formula & space group & functional & remark & bulk modulus [GPa] & expt. \\
\hline
W₄Ag & I4/m & EAM (force field) & - & 254 & - \\
La2NiAlO6 & P4/mmm & MACE-MPA-0 (machine-learned potential) & - & 183 & - \\
wurtzite InN & P63mc & PBEsol+D3(BJ) & - & 130 & bulk modulus = 139 GPa (wurtzite, from measured elastic constants) \\
α-MnS & - & WC & not the ground state & 67 & bulk modulus = 81 GPa (alabandite, isothermal, static compression) \\
TiVSi4 & Amm2 & PET-OMat-S (machine-learned potential) & - & 142 & - \\
SrPd₂Ga₂ & I4/mmm & DFT-PBE & - & 63 & - \\
In2Ga2SSe3 & P3m1 & PBE+D3(BJ) & - & 29 & - \\
NiGe & Pm-3m & DFT (LDA) & - & 167 & - \\